DFT results

Formula, Symmetry, Case, Method, Remark, Result
Cd4HgSe5, "I-4, no. 82", -, HSE06, -, density 5.956 g/cm³; mean distance to the nearest neighbour 2.662 Å; lattice constant a 9.733 Å; lattice constant c 6.152 Å; mean distance from the Hg site to its 4 nearest neighbours 2.677 Å
PbGe3Se2Te2, "Fmm2, no. 42", constrained to the Sn3PbSe2Te2 lattice, r2SCAN, -, hole mass (harmonic mean over directions) 0.171 m_e
CsK2AsO4, I-42m, -1% uniaxial strain along [110], PBEsol, -, electron effective mass 0.43 electron masses
WCo3, "P-6m2, no. 187", -, WC, -, density of states within about 0.2 eV of the Fermi level 1.161 states/eV per atom; mean Fermi velocity 2.746 10⁵ m/s; spin polarisation near the Fermi level -19.91 %; largest spin moment on one atom 1.663 μB
In3Al2P2Sb3, R3m, -1.2% uniaxial strain along [1-100], r2SCAN, -, "energy relative to the unstrained cell 1.042 meV/atom; uniaxial stress, positive in tension -0.954 GPa"
AuCu2Mg, "I-4m2, no. 119", -, PBEsol, without LO-TO splitting, highest zone-center phonon 292 cm⁻¹
CaYCo, Cmcm, spins alternating (001) planes, r2SCAN, -, magnetic moment 0.0 μB per atom
Sn13C, "Imm2, no. 44", -, PBEsol, -, volume 31 Å³ per atom
Ti2FeIr2CuGa2, P-4m2, P-4m2 order with 100% unlike pairs, LDA, -, computed band gap 0.0 eV
ZrPt3Ge2Si2, "Pm, no. 6", -, PBEsol, -, volume 16 Å³ per atom
Ga2CrTeO8, "Cmmm, no. 65", -1.2% (001) biaxial strain, PBEsol, doubtful: two programs disagree under PBEsol, energy relative to the unstrained cell -5.108 meV/atom
BCl3, "P63/m, no. 176", external pressure of 8 GPa, LDA, -, bulk modulus 60 GPa
Cd2HgZn2Te5, "R3m, no. 160", "R3m site ordering, fraction of unlike pairs = 10%", Stillinger-Weber (force field), -, volume 32 Å³ per atom
ReWS3Se, "P3m1, no. 156", -, r²SCAN-L, -, density of states within about 0.4 eV of the Fermi level 0.343 states/eV per atom; spin polarisation near the Fermi level 46.74 %; largest spin moment on one atom 0.769 μB
Ta4Co7Ag, R-3m, -1% uniaxial strain along [1-100], HSE06, -, density of states within about 0.4 eV of the Fermi level 0.525 states/eV per atom; spin polarisation near the Fermi level 12.25 %; largest spin moment on one atom 2.102 μB
K4NaLiB2P4, "Cm, no. 8", -, PBEsol, -, volume 25 Å³ per atom
B11 TiAg, -, "uniaxial [110] strain of +1.6%, laterally clamped", HSE06, -, computed band gap 0.0 eV
V2Pt2Se5Te3, "P3m1, no. 156", -, LDA, -, computed band gap 0.0 eV
CsCrSe2, "R-3m, no. 166", -, PBEsol, -, magnetic moment 0.8 μB per atom
Ge4Si5C3, "P3m1, no. 156", +0.8% (0001) biaxial strain, HSE06, -, computed band gap 0.0 eV
Pd6SiC2, "P-6, no. 174", -, r2SCAN, -, volume 13 Å³ per atom
LiCuAlGaSe4, "Aem2, no. 39", -, PBEsol, -, energy relative to the I-4 order -0.696 meV/atom
Hg6S4SeTe, "P3m1, no. 156", -, Stillinger-Weber (force field), -, shear modulus (Hill average) 19.85 GPa; Young's modulus (Hill average) 53.59 GPa; elastic constant C11 85.51 GPa; elastic constant C12 47.35 GPa; elastic constant C13 44.05 GPa; elastic constant C33 93.95 GPa
Cu3SbSe4, I-42m, -1% uniaxial strain along [001], r2SCAN, -, "density of states within about 0.2 eV of the Fermi level 0.255 states/eV per atom; energy relative to the unstrained cell 0.302 meV/atom; uniaxial stress, positive in tension -0.404 GPa"